DFT results

Crystal  Symmetry  System  Theory  Remark  Result
α-aluminum oxide  -  N_O, total spin moment of 1 μB in the +2 charge state and 0 μB in the +1 charge state  HISS + one-dimensional multiphonon theory with HSE06 coupling  the spin is unsure; such values missed their lab check badly, and real capture can be far faster  direct nonradiative multiphonon hole capture cross section at T = 300 K, initial charge state +1 3.2e-18 cm²
bixbyite In2O3  Ia-3  C on O's site, net spin 1 μB at charge +5 and 0 μB at charge +4, in a metastable form at charge +4  HSE06 + one-dimensional multiphonon theory  it has rearranged away from the named sites; one charge is never the lowest (negative U); the same atoms are lower as another defect; an unsure charge correction; from an extrapolated curve; near or past the s-wave limit, so it only shows fast capture; such values missed their lab check badly, and real capture can be far faster  σn (direct multiphonon, 300 K, q = +5) 2.4e-12 cm²; σn (direct multiphonon, 150 K, q = +5) 1.6e-12 cm²; σn (direct multiphonon, 450 K, q = +5) 3.2e-12 cm²; direct multiphonon rate coefficient for electron capture at T = 300 K into the defect with initial charge q = +5 6.1e-05 cm³/s; thermal activation energy of σn near 300 K, electron capture at q = +5 0.02 eV
alpha-gallium nitride  -  (Mg_Ga + V_N) complex, total spin moment of 0 μB in the +2 charge state and 1 μB in the +1 charge state  HISS + one-dimensional multiphonon theory with HSE06 coupling  one charge is never the lowest (negative U); such values missed their lab check badly, and real capture can be far faster  direct nonradiative multiphonon hole capture cross section at T = 300 K, initial charge state +1 5.1e-18 cm²
m-hafnia  -  (Si_Hf + V_O) complex, oxygen site having 3 hafnium neighbours, mean distance 2.08 Å, excess of spin-up over spin-down worth 0 μB at charge +2 and 1 μB at charge +1  HSE06 + one-dimensional multiphonon theory  one charge is never the lowest (negative U); from an extrapolated curve; other routes probably dominate; such values missed their lab check badly, and real capture can be far faster  σn (direct multiphonon, 300 K, q = +2) 3.3e-15 cm²; σn (direct multiphonon, 150 K, q = +2) 6.7e-15 cm²; σn (direct multiphonon, 450 K, q = +2) 2.1e-15 cm²; direct multiphonon rate coefficient for electron capture at T = 300 K into the defect with initial charge q = +2 3.1e-08 cm³/s; thermal activation energy of σn near 300 K, electron capture at q = +2 -0.03 eV
2H-aluminum nitride  -  (Sc_Al + V_Al) complex, total spin moment of 2 μB in the -1 charge state and 1 μB in the -2 charge state  DD-r2SCAN + one-dimensional multiphonon theory with HSE06 coupling  from an extrapolated curve; other routes probably dominate; such values missed their lab check badly, and real capture can be far faster  direct nonradiative multiphonon hole capture cross section at T = 300 K, initial charge state -2 6.1e-24 cm²
4H-silicon carbide  -  (Cl_C + V_Si) complex, at the h site of C and the k site of Si, spin moment 2 μB in charge state +1 and 1 μB in charge state 0  HSE06 + one-dimensional multiphonon theory  the spin is unsure; the carrier changes its orbital on the way; other routes probably dominate; such values missed their lab check badly, and real capture can be far faster  direct nonradiative multiphonon hole capture cross section at T = 300 K, initial charge state 0 2.2e-21 cm²; direct nonradiative multiphonon hole capture cross section at T = 150 K, initial charge state 0 1.6e-21 cm²; direct nonradiative multiphonon hole capture cross section at T = 450 K, initial charge state 0 4.8e-21 cm²; direct multiphonon hole capture coefficient at 300 K for the defect in charge state 0 2e-14 cm³/s; apparent activation energy Eσ for hole capture at charge 0, from the cross-section near 300 K 0.03 eV
wurtzite zinc oxide  -  Oᵢ, total spin moment of 1 μB in the +1 charge state and 0 μB in the 0 charge state  HISS + one-dimensional multiphonon theory with HSE06 coupling  such values missed their lab check badly, and real capture can be far faster  direct nonradiative multiphonon hole capture cross section at T = 300 K, initial charge state 0 7.3e-16 cm²
HfZrO4  Pc  interstitial N, net spin 0 μB at charge +5 and 1 μB at charge +4, in a metastable form at charge +4  DD-r2SCAN + one-dimensional multiphonon theory with HSE06 coupling  one charge is never the lowest (negative U); an unsure charge correction; the carrier changes its orbital on the way; one vibration describes it poorly; a lower structure may be missing; from an extrapolated curve; other routes probably dominate; near or past the s-wave limit, so it only shows fast capture; such values missed their lab check badly, and real capture can be far faster  σn (direct multiphonon, 300 K, q = +5) 3.4e-14 cm²